Computed values

trigonal Au2KTe2Tl(11-20) surface [P-3m1], 4.7 Å film / PET-MAD-S 1.6 (machine-learned potential) / γ_surf 0.2 J/m²
monoclinic Ca3CuNi [P21/m] / r2SCAN / volume 25 Å³ per atom
monoclinic LaPtSn2 [P21/m], Bi_Sn (site 1 of 3), 1 in 16 / r2SCAN / unit cell dimension a 4.688 Å / unit-cell edge length b 9.527 Å / cell parameter along the c axis 9.276 Å / mean distance between the dopant and its 3 nearest neighbours 2.829 Å / change in average atomic volume 0.773 %
tetragonal Al5Ni2RuTi2 [P4/mmm] / r2SCAN / unit cell dimension a 2.906 Å / cell parameter along the c axis 16.43 Å / density ρ 5.377 g cm⁻³ / nearest-neighbor distance averaged over all atoms 2.595 Å / smallest interatomic separation 2.484 Å